{"compound": "formation of Mo(N(CH3)2)Br3 and SiH3Br from MoBr4 and SiH3N(CH3)2 by gas-phase ligand exchange", "method": "ωB97M-V//ωB97X-D3(BJ)", "remark": "not checked against measurements", "enthalpy of reaction at 298 K [kJ/mol]": -26.7, "reaction Gibbs energy ΔrG at 100 °C and 1 bar [kJ/mol]": -28.8, "reaction Gibbs energy ΔrG at 200 °C and 1 bar [kJ/mol]": -29.4, "reaction Gibbs energy ΔrG at 300 °C and 1 bar [kJ/mol]": -30.1, "reaction Gibbs energy ΔrG at 400 °C and 1 bar [kJ/mol]": -30.8}
{"compound": "amorphous In-Ga oxide (In:Ga = 2:1)", "system": "O atom (bonded to 3 In; 3.43 Å from the defect) at an O vacancy with one H 4.1 Å away (charge -1; as H on metal; the missing O was bonded to 1 In and 2 Ga; the metals nearest to the vacant site are In at 1.6 Å, In at 1.6 Å, In at 2.9 Å, In at 3.2 Å and Ga at 3.5 Å)", "method": "r2SCAN meta-GGA", "remark": "such values missed their lab check; a learned potential made the glass; metals trap two of the electrons, and in HSE06 such forms are almost never as stable as charge +1; the sign means little, as η is near 1", "C_Q (e²qQ/h) of ¹⁷O [MHz]": -4.24, "electric-field-gradient (EFG) asymmetry η": 0.95}